- V2MnRu in Fm-3m: DFT (r2SCAN) μ_0M_s 0.007 T, spin polarization P at the Fermi energy 6 %